compound, system, functional, remark, "segregation energy at the most stable site, relative to an interstitial site in bulk TiN (negative = favourable) [eV]"
interstitial Cu at the Σ5 (210)[001] symmetric tilt grain boundary in rock-salt TiN, one solute atom per 0.80 nm², RPBE, not checked against measurements, -6.43